{"compound": "V3.75Mn1.25SiB2", "space_group": "I4/mcm", "system": "substitutionally disordered alloy", "method": "DFT-r2SCAN", "heat of mixing [meV/atom]": 14.1, "mixing enthalpy interaction parameter [eV per shared site]": 0.120, "net magnetic spin moment μ_spin [μB/atom]": 0.23, "D_calc [g/cm³]": 5.94, "(V − V_Vegard)/V_Vegard [%]": -0.1}
{"compound": "V3.75Fe1.25SiB2", "space_group": "I4/mcm", "system": "substitutionally disordered alloy", "method": "DFT-r2SCAN", "heat of mixing [meV/atom]": 37.4, "mixing enthalpy interaction parameter [eV per shared site]": 0.319, "net magnetic spin moment μ_spin [μB/atom]": 0.34, "D_calc [g/cm³]": 5.98, "(V − V_Vegard)/V_Vegard [%]": 0.2}
{"compound": "YMn0.5Cr0.5O3", "space_group": "Pnma", "system": "substitutionally disordered alloy", "method": "r²SCAN+U", "heat of mixing [meV/atom]": 15.2, "mixing enthalpy interaction parameter [eV per shared site]": 0.303, "net magnetic spin moment μ_spin [μB/atom]": 0.70, "D_calc [g/cm³]": 5.67, "(V − V_Vegard)/V_Vegard [%]": -0.2}
{"compound": "AgAlTeS", "space_group": "I-42d", "system": "substitutionally disordered alloy", "method": "r²SCAN+rVV10", "heat of mixing [meV/atom]": 40.4, "mixing enthalpy interaction parameter [eV per shared site]": 0.323, "D_calc [g/cm³]": 4.86, "(V − V_Vegard)/V_Vegard [%]": -0.6}
{"compound": "CaMg0.75Fe0.25Si2O6", "space_group": "C2/c", "system": "substitutionally disordered alloy", "method": "r²SCAN+U", "heat of mixing [meV/atom]": 0.6, "mixing enthalpy interaction parameter [eV per shared site]": 0.034, "D_calc [g/cm³]": 3.37, "(V − V_Vegard)/V_Vegard [%]": 0.0}
{"compound": "Rh0.746Cu0.254", "space_group": "Fm-3m", "system": "substitutionally disordered alloy", "method": "DFT-r2SCAN", "heat of mixing [meV/atom]": 50.4, "mixing enthalpy interaction parameter [eV per shared site]": 0.266, "D_calc [g/cm³]": 11.62, "(V − V_Vegard)/V_Vegard [%]": 1.2}
{"compound": "Er1.25Y3.75Si3", "space_group": "P63/mcm", "system": "substitutionally disordered alloy", "method": "DFT-r2SCAN", "heat of mixing [meV/atom]": 1.8, "mixing enthalpy interaction parameter [eV per shared site]": 0.016, "D_calc [g/cm³]": 5.32, "(V − V_Vegard)/V_Vegard [%]": 0.0}
{"compound": "Ca0.492La0.508", "space_group": "Fm-3m", "system": "random alloy", "method": "DFT-r2SCAN", "heat of mixing [meV/atom]": 67.8, "mixing enthalpy interaction parameter [eV per shared site]": 0.271, "D_calc [g/cm³]": 3.74, "(V − V_Vegard)/V_Vegard [%]": 0.3}